DFT results

- B2 AlCo in Pm-3m, no. 221: PBE+rVV10L (remark: doubtful) electronic DOS in a window of about ±0.4 eV centered on the Fermi energy 0.423 states/eV per atom
- RuCuAl2 in Cmmm, neutral Ru-on-Cu antisite (next to 8 Al, 3 Cu and 3 Ru), 32-atom cell: LAK electronic DOS in a window of about ±0.4 eV centered on the Fermi energy 0.261 states/eV per atom
- Ta2NbN3 in Cm, no. 8, C replacing N (next to 1 Nb and 5 Ta), 5.56% C doping: PBE (remark: doubtful) electronic DOS in a window of about ±0.4 eV centered on the Fermi energy 0.158 states/eV per atom
- NbMoN2 in P-6m2, no. 187, Mn replacing Mo, substituted fraction x = 1/9: PBEsol electronic DOS in a window of about ±0.4 eV centered on the Fermi energy 0.376 states/eV per atom, spin polarisation near the Fermi level 2.50 %, total spin magnetic moment of the cell 3.623 μB, maximum local spin moment 3.457 μB
- Ir7Pt in Cmmm, no. 65, Ga replacing Pt, substituted fraction x = 1/4: PBEsol electronic DOS in a window of about ±0.4 eV centered on the Fermi energy 0.989 states/eV per atom
- ordered Sn0.25Si0.75 in R-3m, no. 166, Al replacing Sn, substituted fraction x = 1/8: r2SCAN electronic DOS in a window of about ±0.4 eV centered on the Fermi energy 0.082 states/eV per atom
- Cu2S in I41/amd, no. 141, P replacing S, 1-in-8 doping, with +0.75% equibiaxial strain parallel to (001): PBEsol (remark: doubtful) electronic DOS in a window of about ±0.4 eV centered on the Fermi energy 0.175 states/eV per atom
- hcp Al in P63/mmc, no. 194, (10-10) facet, 19.7 Å thick film: PBE electronic DOS in a window of about ±0.4 eV centered on the Fermi energy 0.425 states/eV per atom
- AgCdSb in F-43m, no. 216, S replacing Sb, substituted fraction x = 1/8: PBE electronic DOS in a window of about ±0.4 eV centered on the Fermi energy 0.334 states/eV per atom
- La2CuAl7 in P4mm, no. 99, Fe replacing Cu, substituted fraction x = 1/4: PBEsol electronic DOS in a window of about ±0.4 eV centered on the Fermi energy 0.386 states/eV per atom
- Ga2NAs in Cm, no. 8: PBE electronic DOS in a window of about ±0.4 eV centered on the Fermi energy 0.142 states/eV per atom
- Ni3Cu3Sn2 in Pm, no. 6, Cd replacing Sn (site 2 of 2), 12.5% Cd doping: WC electronic DOS in a window of about ±0.4 eV centered on the Fermi energy 0.543 states/eV per atom
- LiCu3 in Fmmm, no. 69, neutral Cu vacancy defect (site 1 of 2), -0.5% biaxial strain in the (110) plane, 32-atom supercell: RPBE electronic DOS in a window of about ±0.4 eV centered on the Fermi energy 0.327 states/eV per atom
- TaWMo2P4 in Amm2: PBEsol electronic DOS in a window of about ±0.4 eV centered on the Fermi energy 0.436 states/eV per atom, modulus of rigidity (Hill average) 138.5 GPa, E_VRH 347.4 GPa, VRH Poisson's ratio 0.254
- ordered Hf0.25Zr0.25Ti0.5N in I-4m2, no. 119, vanadium replacing Ti (site 1 of 2), substituted fraction x = 1/8: PBEsol electronic DOS in a window of about ±0.4 eV centered on the Fermi energy 0.412 states/eV per atom, spin polarisation near the Fermi level 2.49 %, total spin magnetic moment of the cell 0.833 μB, maximum local spin moment 0.852 μB
- Nb7W in Im-3m, no. 229: PBEsol electronic DOS in a window of about ±0.4 eV centered on the Fermi energy 1.183 states/eV per atom
- BaSrNb2O6 in I4/mmm: PBE electronic DOS in a window of about ±0.4 eV centered on the Fermi energy 0.232 states/eV per atom
- Bi7Sb in C2/m, no. 12, near configuration: r2SCAN (remark: doubtful) electronic DOS in a window of about ±0.4 eV centered on the Fermi energy 0.130 states/eV per atom
- TaWN2 in Pmm2, no. 25: PBE electronic DOS in a window of about ±0.4 eV centered on the Fermi energy 0.397 states/eV per atom
- SnSi5C3Ge3 in P3m1: PBE electronic DOS in a window of about ±0.4 eV centered on the Fermi energy 0.129 states/eV per atom
- Ru5Pt3 in P-6m2, no. 187: r2SCAN+rVV10 electronic DOS in a window of about ±0.4 eV centered on the Fermi energy 1.018 states/eV per atom
- ZrMo2 Laves phase: vdW-DF-cx electronic DOS in a window of about ±0.4 eV centered on the Fermi energy 0.646 states/eV per atom
- Zr3WTiC5 in R3m, no. 160: r2SCAN+SOC electronic DOS in a window of about ±0.4 eV centered on the Fermi energy 0.225 states/eV per atom
- FeCo2Ni in P3m1, no. 156: r2SCAN electronic DOS in a window of about ±0.4 eV centered on the Fermi energy 0.707 states/eV per atom, spin polarisation near the Fermi level -60.13 %, maximum local spin moment 2.809 μB
- fcc Ir in Fm-3m: rSCAN electronic DOS in a window of about ±0.4 eV centered on the Fermi energy 0.913 states/eV per atom
- Ta2W2CN in P2/m: PBEsol electronic DOS in a window of about ±0.4 eV centered on the Fermi energy 0.447 states/eV per atom
- Sc8Al7Au in Cmmm, no. 65, mid pair: r2SCAN electronic DOS in a window of about ±0.4 eV centered on the Fermi energy 0.572 states/eV per atom, pair interaction energy (negative = attractive) 0.013 eV
- LaNiPt4 in Cmmm, no. 65: PBEsol electronic DOS in a window of about ±0.4 eV centered on the Fermi energy 0.817 states/eV per atom, highest Γ-point phonon frequency of the simulation cell 270.2 1/cm, mixing energy relative to LaNi5 and LaPt5 in the P6/mmm structure -40.49 meV atom⁻¹
- Sn2ReWS8, sheet: PBE electronic DOS in a window of about ±0.4 eV centered on the Fermi energy 0.276 states/eV per atom
- ordered Ge0.25Sn0.625Si0.125 in R3m, no. 160: PBEsol electronic DOS in a window of about ±0.4 eV centered on the Fermi energy 0.100 states/eV per atom
- Au5Sn in R32, no. 155: AM05 electronic DOS in a window of about ±0.4 eV centered on the Fermi energy 0.277 states/eV per atom
- TiN: revTPSS electronic DOS in a window of about ±0.4 eV centered on the Fermi energy 0.403 states/eV per atom